When Nb on the Ca site in brownmillerite-type Al2Ca2O5 (site fraction 1/8) is calculated with DFT-HSE06, the substitution energy is 4.81 eV.
When the (001) surface of Na3HoCl6 (P21/c) (20.1 Å film) is calculated with DFT-PBEsol, the maximum local spin moment is 3.834 μ_B.
When Sn3Cd4GeAs8 (#5) is calculated with DFT-r2SCAN, the mixing energy relative to CdSnAs2 and CdGeAs2 in the I-42d structure is 4.992 meV/atom.
When the (001) surface plane of WTi3 (#63) (slab thickness = 8.8 Å) is calculated with PET-OMat-S (machine-learned potential), the E_surf is 1.69 J/m2.
When BaSeP2O8 (#12) is calculated with DFT-PBEsol (remark: doubtful), the hole conductivity effective mass (directional harmonic mean) is 2.562 m₀.
We ran DFT-PBEsol on Sn substituting for Ta in Ta2GaC MAX phase (P63/mmc) (1 in 16) and found that its substitution energy is 4.25 eV.
When Ni3Fe2Mn (#38) is calculated with DFT-PBEsol, the electronic density of states near the Fermi level (within about 0.2 eV) is 1.375 states/eV per atom, the electron spin polarization in an energy window around EF is -2.52 % and the maximum local spin moment is 2.665 μ_B.
We ran DFT-r2SCAN on the (10-10) surface plane of AlCoTi (#194) (slab thickness = 7.2 Å) and found that its electronic density of states near the Fermi level (within about 0.2 eV) is 0.561 states/eV per atom.
When the (110) surface plane of NiRu4Y5 (#123) (slab thickness = 4.8 Å) is calculated with OFR2, the theoretical VBM–CBM gap is 0.00 eV.
When the (11-20) surface plane of PtLaSbO6 (#149) (slab thickness = 7.9 Å) is calculated with vdW-DF2, the CBM depth below vacuum is 5.57 eV.
When perovskite GaYO3 (#62) is calculated with DFT-r2SCAN, the heat of formation is -3.01 eV/atom.
When SnHfS3Se (#44) is calculated with DFT-HSE06, the electron effective mass m* is 0.21 m₀.
When the (11-20) surface of PdZnF6 (R-3) (10.0 Å film) is calculated with DFT-r2SCAN, the E_surf is 0.80 J/m2.
We ran DFT-r2SCAN on a neutral Ga vacancy (site 2 of 4) in Ga4N3P (R3m) (32-atom cell, from the pure elements) and found that its energy of formation is 4.92 eV.
When GaCu2Zr (#225) is calculated with DFT-PBEsol, the bulk modulus B is 144 GPa.
We ran PET-OMAD-S (machine-learned potential) on V3N2 (R-3c) and found that its lowest q = 0 optical phonon frequency ν_opt (minus sign if imaginary) is 173.7 cm^-1.
When a neutral Pd vacancy in Pd2RhY3Mg3 (#157) (simulation box of 27 atoms) is calculated with DFT-r2SCAN, the electronic density of states near the Fermi level (within about 0.4 eV) is 0.703 states/eV per atom.
We ran DFT-PBEsol on a thin film exposing the (010) face of ordered Sr0.5Ca0.5Ga (film thickness ~8 Å, plane indexed on the ordered lattice, Cd replacing the outermost Ca atoms) and found that its E_vac − EF is 3.39 eV.
We ran PBEsol+DMFT on Nb substituting for Ge in orthorhombic GeS (Pnma) (1 in 16) and found that its largest lasting magnetic moment of any d shell in the paramagnetic regime is 2.485 μ_B and its max. instantaneous d moment is 2.767 μ_B.
When the (11-20) surface plane of rhombohedral KO3I (#160) (slab thickness = 9.2 Å) is calculated with MACE-MPA-0 (machine-learned potential), the E_surf is 0.21 J/m2.
We ran DFT-r2SCAN on PdPt2Sr4 (#166) and found that its electronic density of states near the Fermi level (within about 0.4 eV) is 0.306 states/eV per atom, its modulus of rigidity (Hill average) is 20.40 GPa, its polycrystalline Young's modulus (Hill) is 53.16 GPa, its elastic tensor component C11 is 71.19 GPa, its elastic tensor component C12 is 31.02 GPa and its elastic tensor component C13 is 34.00 GPa.
We ran DFT-HSE06 on TiKO6I (#149) and found that its theoretical VBM–CBM gap is 3.74 eV.
When Nb on the Rh site in L12 Rh3Ta (site fraction 1/24) is calculated with optB88-vdW, the electronic density of states near the Fermi level (within about 0.4 eV) is 0.631 states/eV per atom.
We ran r2SCAN+D3(BJ)-ATM on P substituting for C in Ti2C (Fd-3m) (25% P) and found that its electronic density of states near the Fermi level (within about 0.4 eV) is 0.707 states/eV per atom.
When the (110) surface plane of CuPd2V (#123) (slab thickness = 5.8 Å) is calculated with DFT-r2SCAN, the E_vac − EF is 4.72 eV.
When Co on the Pt site (site 3 of 4) in PdPt9Ti2 (#123) (site fraction 1/18) is calculated with DFT-r2SCAN, the electronic density of states near the Fermi level (within about 0.4 eV) is 0.668 states/eV per atom, the electron spin polarization in an energy window around EF is -4.95 % and the maximum local spin moment is 2.013 μ_B.
When a neutral N vacancy (site 2 of 3) in Zr5TiN6 (P-3m1) (36-atom cell) is calculated with HISS, the electronic density of states near the Fermi level (within about 0.4 eV) is 0.302 states/eV per atom.
When the (001) surface plane of Mo3W2Nb2 (#12) (slab thickness = 14.1 Å) is calculated with DFT-HSE06 (remark: doubtful: it includes the strain energy of another functional's geometry), the E_surf is 3.66 J/m2.
When Ti on the Cr site in Cr4ZnMnS8 (#119) (site fraction 1/8) is calculated with DFT-HSE06 (remark: doubtful), the theoretical width of the largest electronic gap close to EF is 1.514 eV.
We ran DFT-PBEsol on Hf6Nb6SnSi3 (R-3) and found that its heat of formation is -0.33 eV/atom.
When PdCoSi4 (#166) is calculated with MACE-MPA-0 (machine-learned potential), the lowest q = 0 optical phonon frequency ν_opt (minus sign if imaginary) is 82.18 cm^-1.
When a 2D sheet of SiSe (#36) (thickness of 2 layers) is calculated with r2SCAN+D4, the hole conductivity effective mass (directional harmonic mean) is 1.018 m₀.